Simulation summary

CuLi<sub>2</sub>P (P6<sub>3</sub>/mmc, no. 194) by r²SCAN => ρ<sub>ph</sub>(300 K) along the best-conducting direction (r2SCAN) 22.41 μΩ cm
Ag<sub>2</sub>MgLi (Fm-3m, no. 225) by r²SCAN => ρ<sub>ph</sub>(300 K) along the best-conducting direction (r2SCAN) 6.00 μΩ cm, resistivity anisotropy ρ<sub>max</sub>/ρ<sub>min</sub> (r2SCAN) 1, r2SCAN electron-phonon resistivity at 77 K in the Ziman approximation 1.17 μΩ cm, r2SCAN phonon-limited TCR at 300 K 0.36 % per K, Drude relaxation time at 300 K (r2SCAN) 11.9 fs, ħω_p (r²SCAN) 8.30 eV
YLaCF (P-3m1, no. 164) by r²SCAN => ρ<sub>ph</sub>(300 K) along the best-conducting direction (r2SCAN) 151.09 μΩ cm, resistivity anisotropy ρ<sub>max</sub>/ρ<sub>min</sub> (r2SCAN) 3.98, r2SCAN electron-phonon resistivity at 77 K in the Ziman approximation 29.89 μΩ cm, r2SCAN phonon-limited TCR at 300 K 0.383 % per K, Drude relaxation time at 300 K (r2SCAN) 9.5 fs, ħω_p (r²SCAN) 1.60 eV
ordered Hf<sub>0.5</sub>Ti<sub>0.5</sub>B<sub>2</sub> (P6/mmm, no. 191) by r²SCAN => ρ<sub>ph</sub>(300 K) along the best-conducting direction (r2SCAN) 5.41 μΩ cm, resistivity anisotropy ρ<sub>max</sub>/ρ<sub>min</sub> (r2SCAN) 1.46, r2SCAN electron-phonon resistivity at 77 K in the Ziman approximation 0.31 μΩ cm, r2SCAN phonon-limited TCR at 300 K 0.527 % per K, Drude relaxation time at 300 K (r2SCAN) 47.0 fs, ħω_p (r²SCAN) 4.15 eV
ScWTcOs (Pmma) by r²SCAN => ρ<sub>ph</sub>(300 K) along the best-conducting direction (r2SCAN) 6.41 μΩ cm, resistivity anisotropy ρ<sub>max</sub>/ρ<sub>min</sub> (r2SCAN) 1.46, r2SCAN electron-phonon resistivity at 77 K in the Ziman approximation 0.99 μΩ cm, r2SCAN phonon-limited TCR at 300 K 0.371 % per K, Drude relaxation time at 300 K (r2SCAN) 34.1 fs, ħω_p (r²SCAN) 4.45 eV
Pt<sub>4</sub>RbGe<sub>3</sub> (P4/mmm, no. 123) by r²SCAN => ρ<sub>ph</sub>(300 K) along the best-conducting direction (r2SCAN) 23.81 μΩ cm, resistivity anisotropy ρ<sub>max</sub>/ρ<sub>min</sub> (r2SCAN) 2.45, r2SCAN electron-phonon resistivity at 77 K in the Ziman approximation 6.04 μΩ cm, r2SCAN phonon-limited TCR at 300 K 0.35 % per K, electron momentum relaxation time at 300 K (Drude model) 11.6 fs, ħω_p (r²SCAN) 3.77 eV
TaSiTe (P4/nmm, no. 129) by r²SCAN => ρ<sub>ph</sub>(300 K) along the best-conducting direction (r2SCAN) 22.29 μΩ cm, resistivity anisotropy ρ<sub>max</sub>/ρ<sub>min</sub> (r2SCAN) 6.73, r2SCAN electron-phonon resistivity at 77 K in the Ziman approximation 5.18 μΩ cm, r2SCAN phonon-limited TCR at 300 K 0.366 % per K, Drude relaxation time at 300 K (r2SCAN) 13.7 fs, ħω_p (r²SCAN) 3.39 eV
Al<sub>2</sub>RuTc (P4/nmm, no. 129) by r²SCAN => ρ<sub>ph</sub>(300 K) along the best-conducting direction (r2SCAN) 18.06 μΩ cm, resistivity anisotropy ρ<sub>max</sub>/ρ<sub>min</sub> (r2SCAN) 3.77, r2SCAN electron-phonon resistivity at 77 K in the Ziman approximation 2.99 μΩ cm, r2SCAN phonon-limited TCR at 300 K 0.382 % per K, Drude relaxation time at 300 K (r2SCAN) 16.6 fs, ħω_p (r²SCAN) 3.51 eV
CaNiH3 (Pm-3m) by r²SCAN => ρ<sub>ph</sub>(300 K) along the best-conducting direction (r2SCAN) 2.64 μΩ cm, resistivity anisotropy ρ<sub>max</sub>/ρ<sub>min</sub> (r2SCAN) 1, r2SCAN electron-phonon resistivity at 77 K in the Ziman approximation 0.13 μΩ cm, r2SCAN phonon-limited TCR at 300 K 0.80 % per K, Drude relaxation time at 300 K (r2SCAN) 67.9 fs, ħω_p (r²SCAN) 5.23 eV
PdLaGe<sub>3</sub> (I4mm, no. 107) by r²SCAN => ρ<sub>ph</sub>(300 K) along the best-conducting direction (r2SCAN) 13.72 μΩ cm, resistivity anisotropy ρ<sub>max</sub>/ρ<sub>min</sub> (r2SCAN) 3.12, Ziman resistivity ρ<sub>e</sub>-ph at T = 77 K 3.25 μΩ cm, r2SCAN phonon-limited TCR at 300 K 0.352 % per K, Drude relaxation time at 300 K (r2SCAN) 11.8 fs, ħω_p (r²SCAN) 4.85 eV
MAX-phase InZr<sub>2</sub>N by r²SCAN => ρ<sub>ph</sub>(300 K) along the best-conducting direction (r2SCAN) 30.50 μΩ cm, resistivity anisotropy ρ<sub>max</sub>/ρ<sub>min</sub> (r2SCAN) 1.1, r2SCAN electron-phonon resistivity at 77 K in the Ziman approximation 4.01 μΩ cm, r2SCAN phonon-limited TCR at 300 K 0.39 % per K, Drude relaxation time at 300 K (r2SCAN) 11.1 fs, ħω_p (r²SCAN) 3.74 eV
Pd<sub>5</sub>Ba (P6/mmm, no. 191) by r²SCAN => ρ<sub>ph</sub>(300 K) along the best-conducting direction (r2SCAN) 22.21 μΩ cm, resistivity anisotropy ρ<sub>max</sub>/ρ<sub>min</sub> (r2SCAN) 1.45, r2SCAN electron-phonon resistivity at 77 K in the Ziman approximation 5.79 μΩ cm, r2SCAN phonon-limited TCR at 300 K 0.34 % per K, electron momentum relaxation time at 300 K (Drude model) 10.0 fs, ħω_p (r²SCAN) 4.19 eV
Y<sub>2</sub>CCl (R-3m, no. 166) by r²SCAN => ρ<sub>ph</sub>(300 K) along the best-conducting direction (r2SCAN) 26.30 μΩ cm, resistivity anisotropy ρ<sub>max</sub>/ρ<sub>min</sub> (r2SCAN) 3.92, r2SCAN electron-phonon resistivity at 77 K in the Ziman approximation 3.77 μΩ cm, r2SCAN phonon-limited TCR at 300 K 0.41 % per K, Drude relaxation time at 300 K (r2SCAN) 9.7 fs, ħω_p (r²SCAN) 3.81 eV
OsLaGe<sub>3</sub> (I4mm, no. 107) by r²SCAN => ρ<sub>ph</sub>(300 K) along the best-conducting direction (r2SCAN) 23.11 μΩ cm
Heusler SnNi<sub>2</sub>Mg by r²SCAN => ρ<sub>ph</sub>(300 K) along the best-conducting direction (r2SCAN) 8.74 μΩ cm, resistivity anisotropy ρ<sub>max</sub>/ρ<sub>min</sub> (r2SCAN) 1, Ziman resistivity ρ<sub>e</sub>-ph at T = 77 K 1.62 μΩ cm, r2SCAN phonon-limited TCR at 300 K 0.35 % per K, Drude relaxation time at 300 K (r2SCAN) 13.1 fs, ħω_p (r²SCAN) 6.54 eV
Ti<sub>2</sub>H (Pn-3m, no. 224) by r²SCAN => ρ<sub>ph</sub>(300 K) along the best-conducting direction (r2SCAN) 40.16 μΩ cm
TaSiAs (P4/nmm, no. 129) by r²SCAN => ρ<sub>ph</sub>(300 K) along the best-conducting direction (r2SCAN) 42.23 μΩ cm, resistivity anisotropy ρ<sub>max</sub>/ρ<sub>min</sub> (r2SCAN) 1.02, r2SCAN electron-phonon resistivity at 77 K in the Ziman approximation 5.89 μΩ cm, r2SCAN phonon-limited TCR at 300 K 0.376 % per K, Drude relaxation time at 300 K (r2SCAN) 15.1 fs, ħω_p (r²SCAN) 2.76 eV
Ni<sub>2</sub>CaSi<sub>2</sub> (I4/mmm, no. 139) by r²SCAN => ρ<sub>ph</sub>(300 K) along the best-conducting direction (r2SCAN) 12.32 μΩ cm, resistivity anisotropy ρ<sub>max</sub>/ρ<sub>min</sub> (r2SCAN) 1.1, r2SCAN electron-phonon resistivity at 77 K in the Ziman approximation 1.73 μΩ cm, temperature coefficient of the phonon-limited resistivity at 300 K 0.38 % per K, Drude relaxation time at 300 K (r2SCAN) 12.3 fs, ħω_p (r²SCAN) 5.51 eV
Sc<sub>2</sub>CI (P6<sub>3</sub>/mmc, no. 194) by r²SCAN => ρ<sub>ph</sub>(300 K) along the best-conducting direction (r2SCAN) 54.04 μΩ cm, resistivity anisotropy ρ<sub>max</sub>/ρ<sub>min</sub> (r2SCAN) 2.3, r2SCAN electron-phonon resistivity at 77 K in the Ziman approximation 5.78 μΩ cm, r2SCAN phonon-limited TCR at 300 K 0.42 % per K, Drude relaxation time at 300 K (r2SCAN) 9.1 fs, ħω_p (r²SCAN) 2.83 eV
ZrScP<sub>2</sub> (R-3m, no. 166) by r²SCAN => ρ<sub>ph</sub>(300 K) along the best-conducting direction (r2SCAN) 18.84 μΩ cm, resistivity anisotropy ρ<sub>max</sub>/ρ<sub>min</sub> (r2SCAN) 1.06, r2SCAN electron-phonon resistivity at 77 K in the Ziman approximation 2.25 μΩ cm, r2SCAN phonon-limited TCR at 300 K 0.39 % per K, electron momentum relaxation time at 300 K (Drude model) 9.0 fs, ħω_p (r²SCAN) 5.32 eV
thorium monoselenide (P4/nmm, no. 129) by r²SCAN => ρ<sub>ph</sub>(300 K) along the best-conducting direction (r2SCAN) 18.75 μΩ cm, resistivity anisotropy ρ<sub>max</sub>/ρ<sub>min</sub> (r2SCAN) 1.53, r2SCAN electron-phonon resistivity at 77 K in the Ziman approximation 4.49 μΩ cm, r2SCAN phonon-limited TCR at 300 K 0.344 % per K, Drude relaxation time at 300 K (r2SCAN) 12.3 fs, ħω_p (r²SCAN) 4.33 eV
Tc<sub>3</sub>Ti<sub>3</sub>BP<sub>2</sub> (P-62m, no. 189) by r²SCAN => ρ<sub>ph</sub>(300 K) along the best-conducting direction (r2SCAN) 29.29 μΩ cm, resistivity anisotropy ρ<sub>max</sub>/ρ<sub>min</sub> (r2SCAN) 1.87, r2SCAN electron-phonon resistivity at 77 K in the Ziman approximation 3.45 μΩ cm, temperature coefficient of the phonon-limited resistivity at 300 K 0.41 % per K, Drude relaxation time at 300 K (r2SCAN) 36.0 fs, ħω_p (r²SCAN) 1.79 eV
LiIrAl2 (Fm-3m) by r²SCAN => ρ<sub>ph</sub>(300 K) along the best-conducting direction (r2SCAN) 9.90 μΩ cm, resistivity anisotropy ρ<sub>max</sub>/ρ<sub>min</sub> (r2SCAN) 1, r2SCAN electron-phonon resistivity at 77 K in the Ziman approximation 1.45 μΩ cm, r2SCAN phonon-limited TCR at 300 K 0.38 % per K, Drude relaxation time at 300 K (r2SCAN) 9.4 fs, ħω_p (r²SCAN) 7.25 eV
MgLi<sub>2</sub>Si (Fm-3m, no. 225) by r²SCAN => ρ<sub>ph</sub>(300 K) along the best-conducting direction (r2SCAN) 23.86 μΩ cm, resistivity anisotropy ρ<sub>max</sub>/ρ<sub>min</sub> (r2SCAN) 1, r2SCAN electron-phonon resistivity at 77 K in the Ziman approximation 3.40 μΩ cm, temperature coefficient of the phonon-limited resistivity at 300 K 0.38 % per K, Drude relaxation time at 300 K (r2SCAN) 13.0 fs, ħω_p (r²SCAN) 3.98 eV